Task: estimate the MACE-MPA-0 (machine-learned potential) result for a substitutional As impurity at the Se site in AgAlGeSe4 in I-4 (1 in 20).
Answer: substitution energy E_sub 1.29 eV

Q: What does HSE give for Ni5Co3Cu3 in Cm?
A: The net magnetic moment μ is 0.93 μB/atom.

Task: estimate the AM05 result for the (11-20) surface of MgHfSn2 in R-3m (8.3 Å film).
Answer: density of states N(E) averaged over approximately EF ± 0.2 eV 0.547 states/eV per atom

Q: What does vdW-DF give for VTaC2 (100) in C2/m (12.9 Å film)?
A: The density of states N(E) averaged over approximately EF ± 0.2 eV is 0.444 states/eV per atom.

Q: What does PBEsol+SOC give for the (10-10) surface of CoO in P63mc (7.0 Å film) (remark: not the ground state)?
A: The net magnetic moment μ is 1.18 μB/atom.

Q: What does GGA-PBEsol give for Pd substituting for Cu in chalcopyrite CuBSe2 in I-42d (25% Pd) (remark: doubtful)?
A: The net spin magnetisation per cell is 0.261 μB and the maximum site-projected spin moment is 0.087 μB.

Task: estimate the HSE result for Ti2Co3Ge (10-10) in P63/mmc (8.3 Å film) (remark: doubtful: it includes the strain energy of another functional's geometry).
Answer: surface energy 2.70 J m-2

Q: What does MS0 give for the (101) surface of Ta5Nb4Ru in P4/mmm (9.5 Å film)?
A: The density of states N(E) averaged over approximately EF ± 0.2 eV is 0.969 states/eV per atom.